First-principles data

Formula; Space group; Case; Theory; Result
KTlCdSnTe4; I222, No. 23; (010)-oriented surface, film 4.2 angstroms in thickness; r²SCAN; CBM depth below vacuum 4.35 eV
Fe4PtNi; Pmmm, No. 47; -; LDA; "mean density of states in a window of roughly ±0.2 eV centred on EF 0.991 states/eV per atom; spin polarization ratio near the Fermi energy -51.81 %; largest on-site spin moment 2.576 μB"
HfTaSi; Ima2, No. 46; -; r²SCAN; Debye temperature from elastic constants 410.5 K
AgCuAu2Sn2; Cmme, No. 67; (010)-oriented surface, film 13.3 angstroms in thickness; r2SCAN+D3(BJ)+SOC; E_vac − EF 4.60 eV